C dangling bond with three Si neighbors and an added F atom near the 4H-SiC(11-20)/SiO2 interface, 0.9 Å into the 4H-SiC from interface 2 by HSE06 (remark: one site in one model; the passivant doesn't stay bonded at the defect; the defect moves or rebonds away from this site; its rebonding leaves an atom further out short of a bond; its depth differs with its charge) => net spin magnetic moment in charge state -2 0.00 Bohr magnetons, d_min of the F atom (bond to Si, q = -2) 1.613 Å, partial charge of the fluorine atom from intrinsic atomic orbitals, charge state -2 -0.56 e